Simulation summary

| Crystal | Space group | System | Theory | Remark | Result |
|---|---|---|---|---|---|
| Ba2CrS4 | Pnma | - | HSE06 | - | computed energy gap 1.50 eV |
| Ba2Cs2Nb2O10Ti | Cmcm, orthorhombic | - | r²SCAN | - | density 5.83 g/cm3; E_compound − E_competing phases -1 meV atom⁻¹; energy of cohesion 6.03 eV atom⁻¹ |
| perovskite CrO3Sr | - | - | r²SCAN | - | total magnetic moment per atom 0.00 μB per atom |
| strontium rhodium germanide SrRh2Ge2 | I4/mmm, tetragonal | (105) surface plane | r²SCAN | - | specific surface energy 1.14 J m⁻² |
| gallium chromium telluride Ga2Cr7Te16 | R-3m, rhombohedral | - | r2SCAN+D4 | - | bulk elastic modulus 39 GPa |
| barium europium scandium oxide Ba15EuSc16O40 | Pm, monoclinic | (20-1) surface plane | r²SCAN | - | specific surface energy 0.85 J m⁻² |
| thulium rhodium germanide Tm2Rh3Ge | R-3m, rhombohedral | (21-31) surface plane | r²SCAN | - | specific surface energy 1.75 J m⁻² |
| As14In19Te7 | P31m, trigonal | - | r²SCAN | - | shear modulus of elasticity 17 GPa; Young's modulus E 45 GPa |
| As2O4Zn | P42/mbc, tetragonal | - | r²SCAN | - | bulk elastic modulus 59 GPa |
| magnesium aluminum vanadium oxide Mg8AlV15O32 | R-3m, rhombohedral | - | r2SCAN+U | - | formation energy per atom -2.74 eV atom⁻¹ |
| Zr5Pd5Cu2Au8 | P2/c | (001) surface | r²SCAN | - | specific surface energy 1.56 J m⁻² |
| As4Au5CuP2Tl3 | P21/m, monoclinic | (001) surface plane, slab: large | r²SCAN | - | r²SCAN adsorption energy of H 0.21 eV; DFT-r2SCAN CO adsorption energy -0.53 eV; E_ads(H) − E_ads(CO) (r²SCAN) 0.74 eV |
| N14Si8W3 | P-6m2, hexagonal | - | HSE06 | - | computed minimum direct band gap 2.00 eV; computed band gap with SOC 1.40 eV |
| Ba7Bi4Lu4O24Rb | P-43m, cubic | - | r²SCAN | - | formation energy per atom -2.56 eV atom⁻¹ |
| tantalum palladium telluride Ta2PdTe4 | P-3m1, trigonal | (0001) surface plane, slab: large | RPBE | - | adsorption energy of OOH calculated with the RPBE functional 4.71 eV |
| scandium vanadium carbide ScV2C2 | R-3m, rhombohedral | (0001) surface plane | r²SCAN | - | work function Φ 4.39 eV |
| TmHfN2 | P63/mmc | - | r²SCAN | 4f moments left out; the magnetic order is undecided | total magnetic moment per atom 0.06 μB per atom |
| hafnium copper silicide HfCu2Si2 | I4/mmm, tetragonal | H at an interstitial site (H_i) | r²SCAN | - | binding energy of a single interstitial H atom -1.57 eV; ΔV_rel(H_i) 4.8 Å3; change in the cell's net magnetic moment due to a single hydrogen interstitial 0.00 μ_B |
| Mo6S8Sn Chevrel phase | - | neutral S monovacancy (VS) | r²SCAN | - | change in net magnetic moment per vacancy 0.00 μ_B |
| lanthanum gallium oxide La3GaO6 | Cmc21, orthorhombic | - | HSE06 | - | total magnetic moment per atom 0.00 μB per atom |
| silver lead ruthenium oxide Ag3PbRu4O12 | R3m, rhombohedral | - | r²SCAN | - | formation energy per atom -0.88 eV atom⁻¹ |
| lanthanum scandium sulfide LaSc4S6 | Cmcm, orthorhombic | - | r²SCAN | - | density 3.88 g/cm3; E_compound − E_competing phases 15 meV atom⁻¹; energy of cohesion 5.68 eV atom⁻¹; N(EF) 0.36 per eV per atom |
| BiBrCdO2 | Amm2, orthorhombic | (102) surface plane | r2SCAN+D4 | - | specific surface energy 0.57 J m⁻² |
| Cu2InO6ScSe2Sr4 | P21/m, monoclinic | (001) surface plane | r²SCAN | - | specific surface energy 0.75 J m⁻² |
| zinc hafnium nitride ZnHfN2 | P3m1, trigonal | start: r²SCAN | GW (G0W0 from r2SCAN) | - | computed energy gap 3.37 eV |
| Na3W10Si16 | I4/mmm | - | r2SCAN+rVV10 | - | formation energy per atom -0.20 eV atom⁻¹ |
| Fe3O4 | R-3m | (001) surface | r2SCAN+U+rVV10 | - | specific surface energy 0.47 J m⁻² |
| thallium erbium zinc sulfide TlErZnS3 | Cmcm, orthorhombic | - | r2SCAN+rVV10 | - | V/N 23.6 Å3/atom |
| nickel gold oxide NiAu2O2 | R-3m, rhombohedral | - | r²SCAN | - | V/N 12.8 Å3/atom |
| NiCuGe | P63/mmc | (10-13) surface, no spin | r²SCAN | - | work function Φ 4.70 eV |
| AlBMgO4 | Pnma, orthorhombic | - | HSE06 | - | computed minimum direct band gap 8.38 eV |
| Ba11Sb4Te5 | Cc, monoclinic | - | r2SCAN+rVV10 | - | density 5.19 g/cm3; E_compound − E_competing phases 60 meV atom⁻¹; energy of cohesion 4.09 eV atom⁻¹ |